DFT results

RPBE gives C (space group #227) (under hydrostatic tension) (remark: not checked against measurements) an ideal hydrostatic tensile strength (first maximum of the true stress) of 76.7 GPa and a mean linear engineering strain at peak stress of 16 %.
r2SCAN gives MoSi2 (space group I4/mmm) (C11b structure, in hydrostatic tension) (remark: not checked against measurements) an ideal hydrostatic tensile strength (first maximum of the true stress) of 32.7 GPa, a mean linear engineering strain at peak stress of 12 % and a theoretical strength σ$_{th}$ as a fraction of the triaxial elastic modulus 3B of 0.050.
PBEsol gives NiAl (space group Pm-3m) (in hydrostatic tension) (remark: not checked against measurements; in r2SCAN an instability sets in before the peak) an ideal hydrostatic tensile strength (first maximum of the true stress) of 28.4 GPa and a mean linear engineering strain at peak stress of 16 %.
RPBE gives Ru (space group #194) (under hydrostatic tension) (remark: not checked against measurements; in r2SCAN an instability sets in before the peak) an ideal hydrostatic tensile strength (first maximum of the true stress) of 42.4 GPa and a mean linear engineering strain at peak stress of 14 %.
RPBE gives Al2O3 (space group R-3c) (corundum-type structure, in hydrostatic tension) (remark: not checked against measurements; in r2SCAN an instability sets in before the peak) an ideal hydrostatic tensile strength (first maximum of the true stress) of 35.1 GPa and a mean linear engineering strain at peak stress of 10.9 %.
RPBE gives Si (space group #227) (under hydrostatic tension) (remark: not checked against measurements) an ideal hydrostatic tensile strength (first maximum of the true stress) of 13.3 GPa and a mean linear engineering strain at peak stress of 14 %.
r2SCAN predicts that InP (space group #216) (under hydrostatic tension) (remark: not checked against measurements) has an ideal hydrostatic tensile strength (first maximum of the true stress) of 10.4 GPa, a mean linear engineering strain at peak stress of 14 % and a theoretical strength σ$_{th}$ as a fraction of the triaxial elastic modulus 3B of 0.051.